DFT results

compound  symmetry  case  theory  result
Hf$_3$Si  I4/mmm  -  N12  density of states within about 0.2 eV of the Fermi level 0.728 states/eV per atom; mean Fermi velocity 3.590 10⁵ m/s
IrV$_3$GeSi$_3$  R3  on the lattice of Co3IrGeSi3  r2SCAN  density of states within about 0.2 eV of the Fermi level 0.670 states/eV per atom